Within transition-state theory on HSE06-D3(BJ)//r2SCAN+rVV10, the reaction HfCl4 → HfCl3* + Cl* at a full inhibitor layer of methanethiol (bound by MeSH + OH* → CH3S* + H2O; 3.3 per nm²), less one molecule per cell, on amorphous HfO$_2$ with 6.7 OH per 100 Å² of surface (1.19 nm² cell, gas at 10 Pa) (remark: not checked against measurements; one patch of a glass that a learned potential made; the product can fall back, so it assumes a further step that takes 1 s; with estimated vibrations) is found to have a log10 of the net rate per site in s⁻¹ at 150 °C, for this reaction in the absence of competing ones of -0.9, a log10 of the net rate per site in s⁻¹ at 250 °C, for this reaction in the absence of competing ones of -0.7 and a log10 of the net rate per site in s⁻¹ at 350 °C, for this reaction in the absence of competing ones of -0.5.